With r2SCAN, we obtain for the (010) surface of TaNbAsP in Imm2 (6.8 Å film) a work function φ of 4.81 eV.
Calculations on the (010) surface of Ru2PtNi in C2/m (8.1 Å film) with r2SCAN+rVV10 yield a work function φ of 4.86 eV.
With PBEsol, we obtain for a (010)-oriented Ti9Se2 surface in Pbam (7.7 Å film) a work function φ of 3.87 eV.
Calculations on a (110)-oriented Ru2GaAl surface in P4/mmm (6.3 Å film) with PBE yield a work function φ of 4.52 eV.